DFT results

CaPtSn (space group No. 157) | AM05 | density of states within about 0.4 eV of the Fermi level: 0.483 states/eV per atom
Sc3InS (space group R-3m), Ge substituting for In, 1 in 7 | r2SCAN meta-GGA | density of states within about 0.4 eV of the Fermi level: 0.758 states/eV per atom
Ta2Te2Se, sheet | HISS | calculated gap between filled and empty levels: 0.000 eV
ordered Sr$_{0.5}$Ca$_{0.5}$PdP (space group No. 25) | r2SCAN+SOC | formation energy: -1.11 eV per atom
Zn$_{7}$S$_{6}$Te (space group No. 1), P at the S position (site 5 of 6), 1 in 12 | WC | calculated gap between filled and empty levels: 0.000 eV
Zr2CuZn6 (space group P-3m1), (10-10) surface, 9.3 Å film | DFT (PBEsol) | surface energy: 1.57 J/m²
Rb$_{2}$RhF$_{6}$ (space group No. 164), neutral Li interstitial, 27-atom cell | r2SCAN+rVV10 | calculated widest gap near the Fermi level: 2.298 eV | calculated gap between filled and empty levels: 0.000 eV
(110)-oriented CaLaNiCu surface (space group No. 38), 8.5 Å film | optPBE-vdW | density of states within about 0.2 eV of the Fermi level: 0.779 states/eV per atom
Y$_{2}$CI$_{2}$ (space group No. 164), two-dimensional (2D) nanosheet, 2 layers | r2SCAN+D3(BJ) | hole mass (harmonic mean over directions): 0.386 m_e
La2Ni2GeAs (space group P-6m2), Ce substituting for La, 1 in 8 | rev-vdW-DF2 (remark: doubtful: it includes the strain energy of another functional's geometry) | substitution energy: 0.25 eV
Ti$_{2}$NbPd$_{8}$ (space group No. 12) | HSE06 hybrid DFT (remark: doubtful: it includes the strain energy of another functional's geometry) | formation energy: -0.66 eV per atom
InGeS3, sheet | HSE06 hybrid DFT | calculated widest gap near the Fermi level: 2.622 eV | calculated gap between filled and empty levels: 2.622 eV
Ca2GaBi4 (space group I4/mmm), neutral Ca-on-Bi antisite, 28-atom cell | r2SCAN meta-GGA | mean outward shift of the defect site's first shell of neighbours: 0.083 Å | largest shift of a host atom: 0.346 Å
NbRhCo2 (space group P4/mmm), Fe substituting for Rh, 1 in 8 | DFT (PBEsol) | substitution energy: 0.68 eV
(110)-oriented MnAgAl$_{2}$ surface (space group No. 123), 3.9 Å film | HSE06 hybrid DFT | spin polarisation near the Fermi level: 25.35 % | largest spin moment on one atom: 4.161 μB
(10-10)-oriented Cs$_{4}$BeP$_{2}$ surface (space group No. 166), 8.6 Å film | DFT-LDA | ionization energy: 1.74 eV